## gas-phase reaction [GeI2]2 → 2 GeI2
CCSD(T)//PBE0-D3(BJ) results
remark: not checked against measurements
enthalpy change of dissociation at 298 K: 89.4 kJ mol⁻¹

## gaseous RuHCl3⁺, doublet, rearranged, cation of: trichlorohydridoruthenium
B2GP-PLYP-D3(BJ)//ωB97X-D3(BJ) results
remark: a ground state's spin is unsure
electronic energy of the quartet relative to the doublet: -0.16 eV

## Si₂N₂O (disilicon dinitride oxide) (#36), oxygen–silicon divacancy, charge -3, spin 1/2, about C1 symmetry, nucleus: N with 3 Si at 1.72 to 1.76 Å, 1.76 Å from the atom with the most spin
DFT-HSE06 results
integrated p spin density inside the atomic PAW sphere: 0.055 electrons

## methylated amorphous SiO₂ as a model for SiOCH, with 2.8 Si–CH₃ nm⁻² and 1.4 OH nm⁻², hexamethyldisilazane adsorbed, surface cell area 1.45 nm²
r2SCAN+rVV10 results
remark: one patch of a glass that a learned potential made; the slab may have a lower form
adsorption-induced change in cell dipole moment, positive with the positive end outward: 0.11 e Å
ZPE correction to the adsorption energy: 0.06 eV
harmonic entropy change of adsorption, ΔS_ads(250 °C, 1 bar): -206 J/(mol K)

## zero-bias MIM junction of FE Hf₀.₅Zr₀.₅O₂(001) (Pca2_1) with W(110) on both sides, 8 cation planes thick, ordered alloy, bcc W strained to fit the film, abrupt single-domain model, polarization counted from cubic fluorite, with La in place of all the outermost cations and 1/2 O removed for each outermost cation at its top interface
RPBE on r2SCAN+rVV10 geometries results
remark: not checked against measurements
ferroelectric modulation of the two-interface mean electron barrier (P↑ minus P↓): -0.52 eV
energy difference between the two polarisation directions (upward minus downward): -0.14 J/m2

## diamond cubic silicon, Sb–vacancy pair, at the energy minimum of the migration path
DFT-r2SCAN results
remark: a rival form or path lies close; this method missed its lab check
defect relaxation volume in charge state -1 at EF = E_VBM: -10.9 Å³
Ω_rel for q = -1 with EF at the conduction-band minimum: -8.1 Å³

## bare (111)-oriented rhodium surface, surface Rh atom (bonded to 9 Rh, and to C and Si of the adsorbate; 0.2 Å above the adsorbate-free surface's top heavy atom; one of 2 alike) beside reacted SiMe3(NHSiMe3) (split into C4H13NSi2 (on Rh) and 2 × CH3 (on Rh)), coverage 1.01 × 10¹⁴ cm⁻²
r2SCAN+rVV10 results
remark: other products may be lower
length of the shortest rhodium–rhodium bond: 2.63 angstrom
largest bonded Rh–Rh distance: 2.86 angstrom
Rh(surface)-C(adsorbate) bond distance: 2.14 angstrom
Rh(surface)-Si(adsorbate) bond distance: 2.27 angstrom

## the reaction RuH* → Ru* + H* on Al-terminated RuAl(100)
rev-vdW-DF2 results
remark: this method puts whole depositions too far uphill
reaction energy with each species adsorbed separately: 0.24 eV

## MoHCp2 adsorbed on Mo(111)
optB88-vdW//rev-vdW-DF2 results
remark: the same calculation in rev-vdW-DF2 missed its lab check; some starts fell apart, so it may be short-lived
formation energy w.r.t. Mo(s) + CH₄(g) + H₂(g): 7.21 eV

## bixbyite indium oxide (#206), substitutional Ag on the In site, Wyckoff 24d, CN = 6 (O), d_avg = 2.19 Å
G₀W₀@r2SCAN + r2SCAN relaxation energies results
remark: less sure for a partly filled d or f shell; the carriers may be the host's own; a charge may not be stable; the host's gap may be too narrow; a doubtful quasiparticle; not converged with the cell's size; not checked against measurements
E(2+/+) - E_VBM: 0.26 eV

## low-density amorphous InGaZnO₄ (5.53 g/cm³), In atom (with a share of the trapped electrons; neighbours O at 2.14, 2.21, 2.30 and 2.42 Å; nearest metal Zn at 2.61 Å; 4.13 Å from the defect) at an O vacancy holding one H (charge -1; as H on metal; the missing O was bonded to 1 Ga and 2 Zn; nearest metals Ga at 1.6 Å, Zn at 2.4 Å, Zn at 2.8 Å, Zn at 3.3 Å and Ga at 3.3 Å)
LAK ΔSCF on r2SCAN geometries results
remark: not checked against measurements; a learned potential made the glass; metals trap two of the electrons, and in HSE06 such forms are almost never as stable as charge +1; without the cell's charged background, about 0.2 eV higher per unit of positive charge
In 3d core-level binding energy shift relative to the In average in the defect-free film: 0.05 eV

## monoclinic zirconia, substitutional Sc on the Zr site adjacent to a H interstitial, charge 0, C1 symmetry, local vibrational mode: the 2nd highest of 3, a bend or wag of H across its bond to O
RPBE at r2SCAN's lattice results
wave number within the harmonic approximation: 900 cm⁻¹